* Mn₂NiIn₃ (P4/mmm), +2% isotropic strain within the (110) plane: PBEsol+DMFT largest screened d-shell local moment in the paramagnetic phase 3.299 μB, largest unscreened (instantaneous) d-shell local moment 3.487 μB
* NbMoW2Ru4Co8 (I4mm), at 2.5 GPa: PBEsol+DMFT largest screened d-shell local moment in the paramagnetic phase 0.209 μB, largest unscreened (instantaneous) d-shell local moment 1.764 μB, mass enhancement m*/m 1.375
* Mo₃Co₃Pt₂ (Pmm2): PBEsol+DMFT largest screened d-shell local moment in the paramagnetic phase 0.941 μB, largest unscreened (instantaneous) d-shell local moment 1.799 μB, mass enhancement m*/m 1.986
* Co₂Cu₂Ni (P1): PBEsol+DMFT largest screened d-shell local moment in the paramagnetic phase 1.099 μB, largest unscreened (instantaneous) d-shell local moment 1.667 μB, mass enhancement m*/m 2.828
* Ru₆Al₂GaB₆ (C2/m): PBEsol+DMFT largest screened d-shell local moment in the paramagnetic phase 0.068 μB, largest unscreened (instantaneous) d-shell local moment 1.483 μB, mass enhancement m*/m 1.112
* V₃Hf₃GeSi₂ (P-62m): PBEsol+DMFT largest screened d-shell local moment in the paramagnetic phase 0.388 μB, largest unscreened (instantaneous) d-shell local moment 1.925 μB, mass enhancement m*/m 1.334
* TiIr₂B₄ (Immm), fixed TiCo₂B₄ cell: PBEsol+DMFT largest screened d-shell local moment in the paramagnetic phase 0.043 μB, largest unscreened (instantaneous) d-shell local moment 1.569 μB, mass enhancement m*/m 1.022
* Cs2NaRhF6 (Fm-3m): PBEsol+DMFT largest screened d-shell local moment in the paramagnetic phase 0.023 μB, largest unscreened (instantaneous) d-shell local moment 0.789 μB
* FeRu₇ (Fm-3m): PBEsol+DMFT largest screened d-shell local moment in the paramagnetic phase 1.039 μB, largest unscreened (instantaneous) d-shell local moment 2.116 μB, mass enhancement m*/m 1.506
* dichromium carbide (I4/mcm): PBEsol+DMFT largest screened d-shell local moment in the paramagnetic phase 0.194 μB, largest unscreened (instantaneous) d-shell local moment 1.881 μB, mass enhancement m*/m 1.243
* Ti₃Cu₄SiGe (P-6), fixed Hf₃Cu₄SiGe cell: PBEsol+DMFT largest screened d-shell local moment in the paramagnetic phase 0.203 μB, largest unscreened (instantaneous) d-shell local moment 1.671 μB, mass enhancement m*/m 1.207
* MnCo₂Al₃ (I4/mmm): PBEsol+DMFT largest screened d-shell local moment in the paramagnetic phase 1.903 μB, largest unscreened (instantaneous) d-shell local moment 2.515 μB, mass enhancement m*/m 2.977
* TiIrSi (Pnma), pressure: 15 GPa: PBEsol+DMFT largest screened d-shell local moment in the paramagnetic phase 0.166 μB, largest unscreened (instantaneous) d-shell local moment 1.604 μB, mass enhancement m*/m 1.130
* Ni₂Se₃ (R-3m), fixed Pd₂Se₃ cell: PBEsol+DMFT largest screened d-shell local moment in the paramagnetic phase 0.141 μB, largest unscreened (instantaneous) d-shell local moment 1.094 μB, mass enhancement m*/m 1.308
* Mn₅Pt (Cmmm), +2.25% shear, axes [001] and [100]: PBEsol+DMFT largest screened d-shell local moment in the paramagnetic phase 1.995 μB, largest unscreened (instantaneous) d-shell local moment 2.741 μB, mass enhancement m*/m 3.189
* nickel trialuminide (Pmmm): PBEsol+DMFT largest screened d-shell local moment in the paramagnetic phase 0.039 μB, largest unscreened (instantaneous) d-shell local moment 0.980 μB, mass enhancement m*/m 1.099
* HfCr₄Zn₃ (P4/mmm), fixed HfCr₄Al₃ cell: PBEsol+DMFT largest screened d-shell local moment in the paramagnetic phase 3.711 μB, largest unscreened (instantaneous) d-shell local moment 3.895 μB
* L12 FePd₃ (Pm-3m), pressure: 5 GPa: PBEsol+DMFT largest screened d-shell local moment in the paramagnetic phase 2.984 μB, largest unscreened (instantaneous) d-shell local moment 3.094 μB
* NiGaSe2 (P-4m2): PBEsol+DMFT largest screened d-shell local moment in the paramagnetic phase 0.894 μB, largest unscreened (instantaneous) d-shell local moment 1.036 μB
* Mn2Co3Ge (P-3m1), at 6 GPa: PBEsol+DMFT largest screened d-shell local moment in the paramagnetic phase 3.331 μB, largest unscreened (instantaneous) d-shell local moment 3.529 μB
* PdNi4Ag (F-43m), on the lattice of PdCu4Ag: PBEsol+DMFT largest screened d-shell local moment in the paramagnetic phase 0.619 μB, largest unscreened (instantaneous) d-shell local moment 1.034 μB, mass enhancement m*/m 4.788
* SrMnP (P4/nmm), pressure: 4.5 GPa: PBEsol+DMFT largest screened d-shell local moment in the paramagnetic phase 1.480 μB, largest unscreened (instantaneous) d-shell local moment 2.337 μB, mass enhancement m*/m 2.955
* MnP-type PdSi (Pnma), at 3 GPa: PBEsol+DMFT largest screened d-shell local moment in the paramagnetic phase 0.000 μB, largest unscreened (instantaneous) d-shell local moment 0.779 μB, mass enhancement m*/m 1.012
* In3TiSn2O6 (C2/c): PBEsol+DMFT largest screened d-shell local moment in the paramagnetic phase 0.381 μB, largest unscreened (instantaneous) d-shell local moment 1.393 μB, mass enhancement m*/m 1.463
* cadmium iron oxide (Imma): PBEsol+DMFT largest screened d-shell local moment in the paramagnetic phase 4.742 μB, largest unscreened (instantaneous) d-shell local moment 4.766 μB
* La2Co2ZnCd (P-3m1), on the lattice of La2Pd2ZnCd: PBEsol+DMFT largest screened d-shell local moment in the paramagnetic phase 0.952 μB, largest unscreened (instantaneous) d-shell local moment 1.615 μB, mass enhancement m*/m 2.122
* Fe₄IrGa₅ (P4/mmm), fixed Fe₄IrAl₅ cell: PBEsol+DMFT largest screened d-shell local moment in the paramagnetic phase 0.695 μB, largest unscreened (instantaneous) d-shell local moment 1.800 μB, mass enhancement m*/m 1.746
* ordered NbMo₀.₅W₀.₅S₄ (Pmm2): PBEsol+DMFT largest screened d-shell local moment in the paramagnetic phase 0.140 μB, largest unscreened (instantaneous) d-shell local moment 1.745 μB, mass enhancement m*/m 1.083
* TiSnTaS₆ (R3), +1.6% biaxial strain in (0001), no Poisson relaxation: PBEsol+DMFT largest screened d-shell local moment in the paramagnetic phase 0.046 μB, largest unscreened (instantaneous) d-shell local moment 1.449 μB, mass enhancement m*/m 1.051
* ordered Ba₀.₅Ca₀.₅Cu₂O₃ (P2₁/m): PBEsol+DMFT (remark: doubtful: the run may have ended in a false, metastable or unconverged electronic or spin state) largest screened d-shell local moment in the paramagnetic phase 0.033 μB, largest unscreened (instantaneous) d-shell local moment 0.465 μB, mass enhancement m*/m 1.010
* W₂VSe₄Te₂ (P3m1): PBEsol+DMFT largest screened d-shell local moment in the paramagnetic phase 0.798 μB, largest unscreened (instantaneous) d-shell local moment 2.026 μB, mass enhancement m*/m 1.614
* Sr₄Ni₃As (Pmm2): PBEsol+DMFT largest screened d-shell local moment in the paramagnetic phase 0.115 μB, largest unscreened (instantaneous) d-shell local moment 0.916 μB, mass enhancement m*/m 1.337